DFT results

| crystal | system | theory | remark | result |
|---|---|---|---|---|
| reaction Zn(iPr-amd)(C2H5)* → Zn(C2H5)* + iPr-amd* on Cu(111) | iPr-amd: N,N'-diisopropylacetamidinate | optB88-vdW//rev-vdW-DF2 | this method puts whole depositions too far uphill | energy of reaction with all species adsorbed separately -0.17 eV |
| clean Si(001)-2×1, calculated in a cell of four dimers | reaction Si2H6(g) → SiH3* + SiH3* (dissociative adsorption; the two halves go to facing atoms of two dimer rows) at whichever two nearby dimer atoms give the lowest path (bare Si and bare Si), A = 1.18 nm² per surface cell | RPBE//r²SCAN+rVV10 | not checked against measurements; a state with two lone dangling bonds may have a lower, spin-polarized form; its electronic state is in doubt | E_rxn (product vs. separated reactants) -1.25 eV |
| bare Mo(110) surface | reaction MoO2Cl2 → MoO2Cl* + Cl* at a full inhibitor layer of 1-hexyne (bound by BuCCH → C6H9* + ½ H2; 5.9 per nm²), less one molecule per cell,, A = 1.54 nm² per cell | r²SCAN+rVV10 | not checked against measurements | final-state energy with products adsorbed, relative to reactants at infinite separation -3.12 eV |
| (101) face of α-cristobalite (SiO₂) bearing 4.9 single silanols (≡Si–OH) per square nanometre | reaction O-WF5* + H → O-WF4* + HF (ligand's removal by a hydrogen atom; following O-H* + WF6 → O-WF5* + HF; the grafted W is bonded to one O of the surface), in-plane supercell area of 1.63 nm² | r²SCAN+rVV10 | not checked against measurements | reaction energy with reactants and products at infinite separation -0.92 eV; reaction energy from separated reactants to separated products at the most favorable site found -1.08 eV; ΔE_rxn from separated reactants to products still adsorbed on the surface -1.07 eV; volatile by-product desorption energy 0.16 eV |
| (0001) surface of ruthenium carrying 1.0 F per nm² on the terrace | etch step *Ru + *F → RuF(g) (the Ru is an adatom, and takes F from the terrace), surface area of 1.01 nm² per cell | r²SCAN+rVV10 | not checked against measurements; the open-shell product is less sure | reaction energy to the separated products 5.11 eV; ΔE_des of the gaseous product 4.99 eV |
| the reaction Ru(CH3CH(CH2)CH3)F4* → Ru(CH3C(CH2)CH3)F4* + H* on Al-terminated RuAl(100) | - | r²SCAN+rVV10//rev-vdW-DF2 | this method puts whole depositions too far uphill | energy of reaction with all species adsorbed separately -0.24 eV |
| the reaction C2H4* → 2 CH2* on Rh(111) | - | rev-vdW-DF2 | not checked against measurements | energy of reaction with all species adsorbed separately 0.23 eV |
| Co(CH₂CHCH₂)* → Co* + CH₂CHCH₂* on the Co(0001) surface | - | RPBE//rev-vdW-DF2 | this method puts whole depositions too far uphill | energy of reaction with all species adsorbed separately -0.05 eV |
| reaction WCp2* → W(cyclo[CCHCHCHCH])(Cp)* + H* on W(110) | - | rev-vdW-DF2 | this method puts whole depositions too far uphill | energy of reaction with all species adsorbed separately -0.73 eV |
| a-Al₂O₃ (7.2 OH/nm²) | reaction SiMe2(tBu)(NMe2) → SiMe2(tBu)* + NMe2* (SiMe2(tBu)(NMe2) = (tert-butyl)(dimethylamino)dimethylsilane), A = 1.11 nm² per cell | rev-vdW-DF2//r²SCAN+rVV10 | not checked against measurements; one patch of a glass that a learned potential made; other bonds change too; the slab has a lower form | final-state energy with products adsorbed, relative to reactants at infinite separation -0.77 eV |
| reaction MeCpH* → (MeCp)* + H* on Al/Sc-terminated Al3Sc(111) | MeCpH: 1-methylcyclopentadiene | rev-vdW-DF2 | not checked against measurements | energy of reaction with all species adsorbed separately -0.81 eV |
| TiNCl₂(ads) → TiNCl(ads) + Cl(ads) on TiN(100) with mixed N/Ti termination | - | optB88-vdW//rev-vdW-DF2 | this method puts whole depositions too far uphill | energy of reaction with all species adsorbed separately 1.17 eV |
| H/Ge(001)-(2×1) with ε∥ = −3.0% | reaction H* + H* → H2(g) (recombinative desorption) with one atom from each of two neighbouring top atoms that aren't dimerised (GeH-H and GeH-H), A = 2.41 nm² per surface cell | HSE06-D3(BJ)//r²SCAN+rVV10 with a ωB97M-V cluster correction | not checked against measurements | reaction energy to the separated products 0.03 eV; ΔEr to the adsorbed product state, prior to desorption 0.01 eV; energy of desorption of the gaseous product 0.02 eV |
| the reaction CHC* → CH* + C* on Al-terminated Al3Ti(110) | - | r²SCAN+rVV10//rev-vdW-DF2 | not checked against measurements | energy of reaction with all species adsorbed separately 0.35 eV |
| bond scission of adsorbed N₂O that gives N₂* and O* on iridium (111) | - | optB88-vdW//rev-vdW-DF2 | not checked against measurements | energy of reaction with all species adsorbed separately -2.36 eV |
| the reaction cyclo[CH(SiI)CHCHCHCH]* → cyclo[CH(Si)CHCHCHCH]* + I* on Sc/Si-terminated ScSi(010) (axes c < a < b) | - | optB88-vdW//rev-vdW-DF2 | not checked against measurements; the program warned about an electronic state | energy of reaction with all species adsorbed separately -1.75 eV |